First-principles data

Compound	Space group	System	Theory	Result
MoC	P6̄m2	H hopping between interstitial positions, H adjacent to 1 C at the highest saddle of the three-dimensional diffusion path, with host C shifted out of lattice positions	r2SCAN	shortest hydrogen-carbon distance 1.12 Å; H–vacancy distance (vacancy on the nearest ideal C site) 0.86 Å; H jump distance 2.01 Å
gaseous TaMe2	-	name: dimethyltantalum	ωB97X-D3(BJ)	distance from central Ta to ligand C 2.102 Å; carbon–tantalum–carbon angle 132 deg